Calculated properties

At the r2SCAN level, Ba2ZrPbO6 (I4/m) (remark: doubtful) shows an orientationally averaged effective hole mass (harmonic average) of 1.911 m₀.

According to PBE+D3(BJ), MoCrS4 (P-6m2, no. 187) (remark: doubtful: the gap is so narrow that the bands may be inverted) has an orientationally averaged effective hole mass (harmonic average) of 1.095 m₀.

According to PBE, magnesium manganite (MgMn2O4) (Fddd, no. 70) has an orientationally averaged effective hole mass (harmonic average) of 3.522 m₀ and a maximum spin magnetic moment on a single atom of 3.536 μB.

At the PBEsol level, Rb2SeCl3I3 (R3m) shows an orientationally averaged effective hole mass (harmonic average) of 0.870 m₀.

At the PBE+D3 level, SrPbAsBr (Pmm2, no. 25) (at 1.5 GPa) (remark: doubtful: it relaxed to a cell whose proportions differ from the given one's by over 8%) shows an orientationally averaged effective hole mass (harmonic average) of 0.798 m₀.

At the PBE level, GaAlO3 (Cm) (+1.5% uniaxial strain along [100]) (remark: doubtful) shows an orientationally averaged effective hole mass (harmonic average) of 4.182 m₀.

At the r2SCAN+D3(BJ)-ATM level, Sc3GaO6 (R3, no. 146) (at 20 GPa) shows an orientationally averaged effective hole mass (harmonic average) of 1.077 m₀.

According to PBE, Ti3Pt3Ge2Si (I-4m2, no. 119) (+1.5% biaxial strain in the (001) plane) has an orientationally averaged effective hole mass (harmonic average) of 0.672 m₀, a strain energy Es of 4.299 meV per atom and a direction-averaged in-plane stress σip (positive for tension) of 2.679 GPa.

According to MS2, Ga4Te3S (P3m1) has an orientationally averaged effective hole mass (harmonic average) of 0.327 m₀.

At the LDA level, NaTaSO2 (P4/mmm, no. 123) (+1% biaxial strain in the (110) plane) (remark: doubtful) shows an orientationally averaged effective hole mass (harmonic average) of 0.465 m₀.

According to PBE, RbLiF2 (C2/c, no. 15) (remark: doubtful) has an orientationally averaged effective hole mass (harmonic average) of 6.353 m₀.

At the PBE level, Cu3TaAs2I2 (Cmm2, no. 35) (+1.5% biaxial strain in the (010) plane, other dimensions held) shows an orientationally averaged effective hole mass (harmonic average) of 0.441 m₀.

According to PBEsol, zinc metatitanate (ZnTiO3) (Imma, no. 74) has an orientationally averaged effective hole mass (harmonic average) of 1.204 m₀.

According to r2SCAN, InGaO3 (Cm, no. 8) (-1.6% uniaxial strain along [001]) has an orientationally averaged effective hole mass (harmonic average) of 1.857 m₀, a strain energy Es of 1.445 meV per atom and a uniaxial normal stress (compression negative) of -2.313 GPa.

According to LDA (VWN), Rb2Ca2Cl5Br (Cmmm, no. 65) (remark: doubtful) has an orientationally averaged effective hole mass (harmonic average) of 1.546 m₀.

According to PBEsol, Ba2PbTi3O9 (P-3m1, no. 164) has an orientationally averaged effective hole mass (harmonic average) of 0.792 m₀, a G_Hill of 109.3 GPa, a Hill-averaged Young's modulus of 273.7 GPa, an elastic stiffness c11 of 335.4 GPa and an elastic stiffness c12 of 110.8 GPa.

At the PBE+D3(BJ) level, BiSb3Se4Te2 (Pm, no. 6) (-3% biaxial strain in the (001) plane) (remark: doubtful: the gap is so narrow that the bands may be inverted) shows an orientationally averaged effective hole mass (harmonic average) of 0.132 m₀.

According to PBE+D3(BJ), a sheet of CdInAlSe4 has an orientationally averaged effective hole mass (harmonic average) of 0.593 m₀.

At the LDA level, K4CdAs2 (R-3m, no. 166) shows an orientationally averaged effective hole mass (harmonic average) of 1.902 m₀.

At the r2SCAN level, cubic hafnium dioxide shows an orientationally averaged effective hole mass (harmonic average) of 0.714 m₀.

At the PBEsol level, Li7AgO4 (P-43m, no. 215) shows an orientationally averaged effective hole mass (harmonic average) of 1.681 m₀.

At the PBEsol level, Al2PAs (P3m1, no. 156) shows an orientationally averaged effective hole mass (harmonic average) of 0.328 m₀.

According to r2SCAN, Ga4Al2P3As3 (P3m1, no. 156) has an orientationally averaged effective hole mass (harmonic average) of 0.259 m₀.

At the SCAN level, a sheet of bismuth trisulfide (Bi2S3) (+2% biaxial strain in its plane) shows an orientationally averaged effective hole mass (harmonic average) of 1.666 m₀.